Calculated properties

A neutral Pt vacancy (VPt) (site 1 of 5) in ordered PtSe1.4Te0.6 (space group P3m1) (vs. pure elements, 45 atoms/cell) was studied in SevenNet-l3i5 (machine-learned potential) (remark: doubtful: it includes the strain energy of another functional's geometry), where its formation energy equals 1.24 eV. A neutral Cu interstitial in MoSi2C3 (space group P63mc) (48-atom cell, from the pure elements) was studied in optB88-vdW (remark: doubtful: it includes the strain energy of another functional's geometry), where its formation energy equals 3.94 eV.